[B3LYP] F in Cmce, pressure: 6 GPa: computed E_gap = 6.3 eV
[HSEsol] ordered PbS₀.₅Te₀.₅ in P4/mmm: computed E_gap = 0.4 eV
[HSE06] CrZrN2 in C2/m, spins 120° spiral: computed E_gap = 0.0 eV
[HSE06] PrAuO₃ in R-3c: computed E_gap = 0.0 eV
[LDA] ZrTaW₂C₄ in C2/m, pressure: 1.5 GPa: computed E_gap = 0.0 eV
[optB88-vdW] TaW3Cu2 in Cmmm: computed E_gap = 0.0 eV
[PBEsol] Sc₈Mn₃SnN₂ in Amm2, keeping the Sc₈SnGe₃N₂ lattice: computed E_gap = 0.0 eV
[HSE06] In7Pb5 in Pmm2, +2.25% biaxial strain in the (001) plane, other dimensions held: computed E_gap = 0.0 eV
[GW (G₀W₀@HSE06)] Ge₂H₈N₂ in P2₁/c, pressure: 2 GPa: computed E_gap = 5.2 eV
[HSE06] SrGa₆ in Pm-3m, keeping the KGa₆ lattice: computed E_gap = 0.0 eV
[HSE12s] LuCuO₂ in R-3m, uniaxially strained by -2.4% along [1-100]: computed E_gap = 4.0 eV
[GW (G₀W₀@r2SCAN)] Li₄Sr₄Bi₃Sb in I4mm: computed E_gap = 1.5 eV
[HSE06] Rb₂SBr₄ in I4/mmm: computed E_gap = 3.1 eV
[PBEsol] Co₄Cu in I4/m, keeping the Ir₄Cu lattice: computed E_gap = 0.0 eV
[HSE06] MnFeSn in Pnma: computed E_gap = 0.0 eV
[HSE06] Ag₂SiS₃ in P2₁/c, (001)-plane biaxial strain: +3%: computed E_gap = 2.5 eV